compound; space group; theory; n_∞; optical dielectric constant; index of refraction n for 589 nm light; optical anisotropy Δn in the long-wavelength limit; 589 nm birefringence; V_d
HgKCl₃; C2/m, no. 12; r2SCAN+rVV10 shifted to the HSE06 gap; 1.79; 3.20; 1.83; 0.146; 0.164; 25